PBEsol run on Hf4NbZn5 [P4/mmm], neutral Nb-on-Zn antisite (site 2 of 3), 40-atom cell, from the pure elements finished: E_form = -0.02 eV
PBEsol run on GaNiTa, slab cut parallel to the (110) plane, about 12 Å thick, with aluminum in place of the outermost gallium finished: E_vac − EF = 4.43 eV
TASK run on I3Y2 [C2/m], zirconium replacing yttrium (9-fold site), 1-in-12 replacement finished: calculated maximum gap around the Fermi energy = 1.068 eV, calculated energy gap between occupied and unoccupied states = 1.068 eV
HSE06+D3(BJ) run on HfSe3TeTi [Pm], neutral selenium monovacancy (site 1 of 3), 24-atom supercell, elemental reference states (remark: doubtful: it includes the strain energy of another functional's geometry) finished: E_form = 3.69 eV
HSE06 run on La5AgPb3 [P63/mcm], Ca substituting for La (14-fold site), 1 in 20 finished: N(E) within ~0.4 eV of EF = 0.686 states/eV per atom
HSE06 run on nickel germanate [Fd-3m], phosphorus replacing germanium, 1-in-8 replacement (remark: doubtful: the moment doesn't fit the electron count, so bands are partly filled on this k-mesh) finished: calculated maximum gap around the Fermi energy = 3.714 eV, calculated energy gap between occupied and unoccupied states = 0.000 eV, net spin magnetic moment per cell = 31.25 μB, maximum site-projected spin moment = 1.720 μB
r2SCAN run on CuLa3 [P4/mmm] finished: unit-cell edge length a = 3.690 Å, length of lattice vector c = 8.975 Å, crystal density = 6.527 g/cm³, mean distance to the closest neighbouring atom = 3.278 Å, shortest nearest-neighbor distance = 3.140 Å
LDA run on Mg4PdPtH8 [Cmmm] (remark: doubtful: it includes the strain energy of another functional's geometry) finished: E_f = -0.42 eV per atom
LDA run on In4P3Sb [R3m], (11-20) surface, 8.5 Å film finished: IP = 5.16 eV
r2SCAN+D3(BJ) run on RhSr2 [Fm-3m] finished: mean atomic volume = 31.5 Å^3/atom
HSE06 run on KBa2BiO5 [Immm], (010) surface, 12.9 Å film finished: calculated electronic band gap = 2.47 eV
LDA (VWN) run on Eu2H3Cl [P-3m1] finished: maximum site-projected spin moment = 6.803 μB